Calculated properties

formula & symmetry & case & method & valence band maximum below the vacuum level [eV] \\
\hline
rock-salt SrS(001) surface & - & 14.8 Å thin film & DFT-LDA & 4.75 \\
Zn$_2$STe(11$\bar{2}$0) surface & R3m & 6.1 Å thin film & HSE06@PBE & 6.06 \\
Al$_2$PSb(010) surface & Cm & 6.2 Å thin film & DFT-LDA & 5.25 \\
Rb$_2$LiRhCl$_6$(10$\bar{1}$0) surface & P$\bar{3}$m1 & 17.9 Å thin film & BLYP & 5.05 \\
Si$_3$C(11$\bar{2}$0) surface & P3m1 & 6.8 Å thin film & DFT (PBE) & 4.69 \\
GeSb$_2$Se$_2$Te$_2$(10$\bar{1}$1) surface & R$\bar{3}$m & 11.0 Å thin film & DFT (PBEsol) & 4.52 \\
zinc-blende SiC(110) surface & - & slab thickness 9.2 Å, H-passivated & HSE06@PBE & 5.72 \\
Ti3SnS8 & - & sheet & r²SCAN+rVV10 & 6.49 \\